{"compound": "Mn2GaSi", "space_group": "Pmn2_1, No. 31", "system": "ferromagnetic", "method": "AM05", "near-Fermi-level density of states (DOS, window half-width ≈ 0.2 eV) [states/eV per atom]": 0.809, "spin polarization near E_F [%]": -28.76, "largest atomic spin magnetic moment [μB]": 2.267}
{"compound": "TaNbNi2Al4", "space_group": "Cm, No. 8", "system": "(001)-plane biaxial strain: +2.25%, cell clamped out of plane", "method": "PBEsol", "near-Fermi-level density of states (DOS, window half-width ≈ 0.2 eV) [states/eV per atom]": 0.774, "E(ε) − E(0) [meV atom⁻¹]": 13.70, "mean in-plane stress (negative in compression) [GPa]": 6.606}
{"compound": "TaNb3AsP3", "space_group": "Pmm2", "system": "+1.5% uniaxial strain along [100], other dimensions held", "method": "PBEsol", "remark": "doubtful", "near-Fermi-level density of states (DOS, window half-width ≈ 0.2 eV) [states/eV per atom]": 0.117}
{"compound": "D022 MoAl3", "method": "PBEsol", "near-Fermi-level density of states (DOS, window half-width ≈ 0.2 eV) [states/eV per atom]": 0.757, "mean magnitude of the group velocity on the Fermi surface [10⁵ m/s]": 3.126, "second-order elastic constant C11 [GPa]": 165.7, "second-order elastic constant C12 [GPa]": 189.2, "second-order elastic constant C13 [GPa]": 84.15, "second-order elastic constant C33 [GPa]": 269.1}
{"compound": "Zr3TiN4", "space_group": "Pmmm", "system": "+0.8% biaxial strain in the (010) plane", "method": "LDA", "near-Fermi-level density of states (DOS, window half-width ≈ 0.2 eV) [states/eV per atom]": 0.377}
{"compound": "LiIn", "space_group": "Fd-3m, No. 227", "method": "r2SCAN", "near-Fermi-level density of states (DOS, window half-width ≈ 0.2 eV) [states/eV per atom]": 0.149}
{"compound": "SnVGe2", "space_group": "P-4m2", "method": "PBEsol", "near-Fermi-level density of states (DOS, window half-width ≈ 0.2 eV) [states/eV per atom]": 0.724, "spin polarization near E_F [%]": 78.77, "largest atomic spin magnetic moment [μB]": 0.954}
{"compound": "WC-type NbN", "method": "PBEsol", "near-Fermi-level density of states (DOS, window half-width ≈ 0.2 eV) [states/eV per atom]": 0.117, "energy difference ΔE with respect to the wurtzite phase [meV atom⁻¹]": -451.5}